Simulation summary

Cu$_2$IrS$_4$ (Imma) by r2SCAN -> mean Bader basin volume (Cu) 11.9 Å³, mean Bader basin volume (Ir) 14.9 Å³, mean Bader basin volume (S) 19.8 Å³
Fr2NaAmCl6 (Fm-3m) by r2SCAN+rVV10 -> formation energy -2.36 eV per atom
CrF$_6$K (R$\bar{3}$) by r2SCAN+U -> other spins edge below the valence band top 1.36 eV, other spins edge above the conduction band bottom 0.91 eV
SiTaTi (Fddd) by r2SCAN -> states at the Fermi level 0.66 per eV per atom
Sc8Ru2Pt (Imm2) by r2SCAN -> unscreened plasma energy of free electrons 1.73 eV, least unscreened plasma energy over polarisations 1.20 eV, lowest plasmon 12.28 eV, sunlight absorbed by an opaque piece 49 %, daylight through a 10 nm film 25 %, width of hyperbolic range 0.00 eV
Pd$_3$PtSn (Pnma) by r2SCAN -> volume 15.8 Å³ per atom
Ti4Rh5In (P4/mmm) by r2SCAN -> reflectance (450 nm) 50 %, reflectance (550 nm) 47 %, reflectance (633 nm) 46 %, reflectance (650 nm) 47 %
Cr$_2$MgS$_8$V$_2$ (Imm2) by HSE06 -> calculated band gap 0.75 eV
NaO$_4$RbSb$_2$ (C2) by r2SCAN shifted to the HSE06 gap -> refractive index at long wavelengths 1.85, electronic permittivity 3.42, refractive index at 589 nm 1.91, birefringence at long wavelengths 0.143, birefringence at 589 nm 0.156, Abbe number 18
C40H24S2 (P-1) by r2SCAN+SOC -> valence spin splitting 0.00 meV, valence spin splitting coefficient α 0.00 eV Å, conduction spin splitting 0.00 meV, conduction spin splitting coefficient α 0.00 eV Å
B$_4$InIr$_4$ (P4$_2$/n) by r2SCAN -> states at the Fermi level per eV per atom of its element (Ir 5d) 0.27, states at the Fermi level per eV per atom of its element (In 5s) 0.070, states at the Fermi level per eV per atom of its element (In 5p) 0.10, states at the Fermi level per eV per atom of its element (B 2p) 0.069
CoLa$_2$SnY (P4/mmm) by r2SCAN -> reflectance (450 nm) 46 %, reflectance (550 nm) 47 %, reflectance (633 nm) 48 %, reflectance (650 nm) 48 %